Computed values

1. Li2TlAs (space group Fm-3m, no. 225): DFT-PBEsol E_f -0.42 eV per atom
2. MgCd3SeTe3 (space group P3m1): rMS-RPBEl E_f -0.59 eV per atom